Simulation summary

elementary step CHCHC* → CCHC* + H* on the Si-terminated (210) surface of TiSi (cell with b < c < a) by harmonic transition-state theory on optB88-vdW//rev-vdW-DF2 (remark: the same calculation in rev-vdW-DF2 missed its lab check on barriers) → log10 k_fwd (s⁻¹) at 200 °C 2.0, log10 k_fwd (s⁻¹) at 300 °C 4.0, log10 k_fwd (s⁻¹) at 400 °C 5.4, log10 of the reverse rate constant in s⁻¹ at 300 °C, per site at unit coverages 7.5
InGaZnO₄ [P2/m], nitrogen–tin defect pair (N_O–Sn_In), row-wise Ga–Zn order, net charge 0, O-site neighbours: 1 Ga at 1.94 Å and 3 In at 2.21–2.23 Å, In-site neighbours: 6 O at 2.17–2.23 Å by r²SCAN (remark: such values missed their lab check) → ΔEB(O 1s) w.r.t. perfect bulk (initial-state approx., 1 atom, 4.8 Å from defect center) -0.23 eV
amorphous phase of In-Ga-Zn-O with 4:2:3 cation stoichiometry, O atom (bonded to 2 In and 2 Zn at 1.92 to 2.27 Å), no defects, quench #5 by r²SCAN (remark: such values missed their lab check; a learned potential made the glass) → ¹⁷O C_Q 3.56 MHz, electric-field-gradient (EFG) asymmetry η 0.61
reaction Ir(acac)(CO)2(g) + 1/2 SiH4(g) → Ir(s) + 1/2 SiH3OC(CH3)(CHC(CH3)(O))(g) + 2 CHCOH(g) + 1/2 CO2(g), acac: acetylacetonate by CCSD(T) with measured sublimation enthalpies → enthalpy change of the reaction at 298 K 4.90 eV
the reaction cyclo[C(CH3)(O)CHCHCHCH]* → (MeCp)* + O* on Rh(211) by optB88-vdW//rev-vdW-DF2 (remark: the same calculation in rev-vdW-DF2 missed its lab check) → ETS − EIS, with the adsorbed reactant as initial state 0.42 eV
vacuum-separated ZrO₂ (100) slab containing 6 cation layers and constructed from the monoclinic structure (space group P21/c), NH₃ uptake: 2 per 28 Å² per face by r²SCAN+rVV10 (remark: not checked against measurements; sensitive to the arrangement of H; the k-mesh can miss a band edge) → two-surface average ionization energy (IE) 4.54 eV
otherwise H-covered Si(001)-2×1, band of the Ge-H stretch of GeH2 bonded to two Si (the higher in wavenumber of 2 such; one mode per cell) at the reacting site before the step Cl* + H* → HCl(g) (with one atom from each of two neighbouring top atoms that aren't dimerised (SiH-Cl and GeH-H); each site atom also has an outer H), 2.4 nm² cell by rev-vdW-DF2 (remark: not checked against measurements) → IIR per cell (E ⊥ surface) 4.9 km/mol
potassium–manganese neutral-atom pair in isolation, pair energy minus the sum of the isolated-atom energies, lowest state found by scalar-relativistic LDA (remark: not checked against measurements) → interaction energy at a separation of 1.8 Å 2.396 eV, interaction energy at a separation of 2 Å 1.131 eV, interaction energy at a separation of 2.2 Å 0.449 eV, interaction energy at a separation of 2.4 Å 0.018 eV, interaction energy at a separation of 2.6 Å -0.237 eV, interaction energy at a separation of 2.8 Å -0.405 eV
Si₄O₅N₂ on (001) silicon, N atom (bonded to 3 Si at 1.73 to 1.77 Å; 4.1 Å into the amorphous Si4O5N2 from the interface) in a stack by HSE (remark: one small model of the interface) → nitrogen partial atomic charge (IAO scheme, ground state) -1.14 e
α-cristobalite SiO2(101) with 4.9 F per nm², etch step (*O)SiF3 + HF(g) → *OH + SiF4(g) (HF breaking the last Si-O back bond; once the site has reacted with 2 HF), 1.63 nm² cell by r²SCAN+rVV10 → vacuum-referenced highest occupied eigenvalue of the slab prior to the step -9.17 eV, lowest unoccupied level of the slab relative to the vacuum level before reaction -2.26 eV, dipole change Δμ per cell along the outward surface normal (TS minus starting surface) -0.24 e Å
amorphous Ga₂O₃, Ga atom (neighbours O at 1.86, 1.87, 1.88 and 1.92 Å; nearest metal Ga at 2.87 Å; 2.36 Å from the defect) at an O vacancy holding two H (charge +1; as one H on metal and a hydroxyl; the missing O was bonded to 3 Ga; nearest metals Ga at 2.0 Å, Ga at 2.2 Å, Ga at 2.6 Å, Ga at 2.7 Å and Ga at 2.9 Å) by r²SCAN (remark: not checked against measurements; a learned potential made the glass; this method's Ga and In couplings were 30 to 70% too small in two measured radicals; the isotropic part lacks core polarization; this form is never the stable one in HSE06) → isotropic component of the ⁶⁹Ga hyperfine coupling tensor 211 MHz, ⁶⁹Ga hyperfine tensor eigenvalue closest to zero 200 MHz, intermediate-magnitude principal component of the gallium-69 hyperfine interaction 203 MHz, ⁶⁹Ga hyperfine tensor eigenvalue of greatest magnitude 231 MHz
reaction Ir(SiH₃)(CO)(g) + e⁻ → Ir(SiH₃)⁺(g, rearranged) + CO(g) + 2e⁻ by ωB97M-V//ωB97X-D3(BJ) (remark: not checked against measurements; unsure, as CCSD(T) disagrees) → thermochemical threshold Eth(0 K) 9.25 eV